Within r²SCAN, Co3Ni2Pt3 (space group Immm, #71) is found to have a 11 component of the elastic stiffness tensor in Voigt notation of 304 GPa, a 12 component of the elastic stiffness tensor in Voigt notation of 169 GPa, a 13 component of the elastic stiffness tensor in Voigt notation of 173 GPa, a 22 component of the elastic stiffness tensor in Voigt notation of 281 GPa, a 23 component of the elastic stiffness tensor in Voigt notation of 187 GPa and a 33 component of the elastic stiffness tensor in Voigt notation of 296 GPa.
Within r²SCAN, Rh4Pt2Sn2B (space group I4/mmm, #139) is found to have a 11 component of the elastic stiffness tensor in Voigt notation of 317 GPa, a 12 component of the elastic stiffness tensor in Voigt notation of 153 GPa, a 13 component of the elastic stiffness tensor in Voigt notation of 173 GPa, a 33 component of the elastic stiffness tensor in Voigt notation of 320 GPa, a 44 component of the elastic stiffness tensor in Voigt notation of 63.5 GPa and a 66 component of the elastic stiffness tensor in Voigt notation of 71.0 GPa.
Within r²SCAN, Ag5Ga (space group C2/m, #12) is found to have a 11 component of the elastic stiffness tensor in Voigt notation of 136 GPa, a 12 component of the elastic stiffness tensor in Voigt notation of 93.1 GPa, a 13 component of the elastic stiffness tensor in Voigt notation of 74.7 GPa, a 22 component of the elastic stiffness tensor in Voigt notation of 114 GPa, a 23 component of the elastic stiffness tensor in Voigt notation of 95.6 GPa and a 33 component of the elastic stiffness tensor in Voigt notation of 129 GPa.
U2Ni2In (space group P4/mbm, #127) was studied in r²SCAN, where its 11 component of the elastic stiffness tensor in Voigt notation equals 143 GPa, its 12 component of the elastic stiffness tensor in Voigt notation equals 79.5 GPa, its 13 component of the elastic stiffness tensor in Voigt notation equals 91.2 GPa, its 33 component of the elastic stiffness tensor in Voigt notation equals 120 GPa, its 44 component of the elastic stiffness tensor in Voigt notation equals 49.3 GPa and its 66 component of the elastic stiffness tensor in Voigt notation equals 50.1 GPa.
Ca2ZrMoO6 (space group P-1, #2) was studied in r2SCAN+U, where its 11 component of the elastic stiffness tensor in Voigt notation equals 268 GPa, its 12 component of the elastic stiffness tensor in Voigt notation equals 128 GPa, its 13 component of the elastic stiffness tensor in Voigt notation equals 112 GPa, its 22 component of the elastic stiffness tensor in Voigt notation equals 275 GPa, its 23 component of the elastic stiffness tensor in Voigt notation equals 110 GPa and its 33 component of the elastic stiffness tensor in Voigt notation equals 323 GPa.
Within r²SCAN, VW2MoCr (space group P21/m, #11) is found to have a 44 component of the elastic stiffness tensor in Voigt notation of 147 GPa, a 55 component of the elastic stiffness tensor in Voigt notation of 122 GPa, a 66 component of the elastic stiffness tensor in Voigt notation of 108 GPa, a 15 component of the elastic stiffness tensor in Voigt notation of 34.9 GPa, a 25 component of the elastic stiffness tensor in Voigt notation of -16.1 GPa and a 35 component of the elastic stiffness tensor in Voigt notation of -1.1 GPa.
Within r2SCAN+rVV10, La6Bi2TeSe3 (space group C2/m) is found to have a 46 component of the elastic stiffness tensor in Voigt notation of -11.4 GPa.
Within r²SCAN, Y4NiRh3 (space group Pmmm, #47) is found to have a 44 component of the elastic stiffness tensor in Voigt notation of 32.6 GPa, a 55 component of the elastic stiffness tensor in Voigt notation of 36.0 GPa and a 66 component of the elastic stiffness tensor in Voigt notation of 36.2 GPa.